Calculated properties

* amorphous HfO2 surface bearing 6.7 OH groups per nm², reaction MoOCl4 → MoOCl3* + Cl*, supercell area of 1.19 nm²: rev-vdW-DF2//r²SCAN+rVV10 (remark: r2SCAN+rVV10 missed its lab check on barriers; a lower path may exist; a proton moves first, over the path's highest saddle; one patch of a glass that a learned potential made) transition-state energy of a proton's move on adsorption (relative to the separated reactants) -0.27 eV